An O atom (bonded to 2 In, 1 Ga and 1 Zn; 3.86 Å from the defect) at interstitial H (charge -1; as H on metal; nearest metals Zn at 1.6 Å, Zn at 1.7 Å, Ga at 2.5 Å, Ga at 2.8 Å and In at 3.5 Å) in a-InGaZnO4 was studied in LAK on r2SCAN geometries (remark: such values missed their lab check; a learned potential made the glass; usually not the lowest form at this charge; includes a lasting rearrangement of the glass), where its quadrupole coupling C_Q of ¹⁷O equals 1.44 MHz.

Within harmonic transition-state theory on r2SCAN+rVV10//rev-vdW-DF2, the reaction SiN(CH3)2* → N(CH3)2* + Si* on Si-terminated TiSi(210) (axes b < c < a) (remark: the same calculation in rev-vdW-DF2 missed its lab check on barriers) is found to have a log10 of the forward rate constant in s⁻¹ (200 °C) of 3.8, a log10 of the forward rate constant in s⁻¹ (300 °C) of 5.5, a log10 of the forward rate constant in s⁻¹ (400 °C) of 6.7 and a log10 of the backward rate constant in s⁻¹ (300 °C, per site at unit coverages) of 7.7.